With DFT-r2SCAN, we obtain for Mg at the Σ9 (114)[1-10] symmetric tilt grain boundary in bcc Mo (substituting for Mo 2.6 Å from the boundary plane, one solute atom per 0.84 nm²) (remark: this method missed its lab check) a segregation energy relative to a substitutional site in bulk Mo (negative = favorable segregation) of -0.02 eV.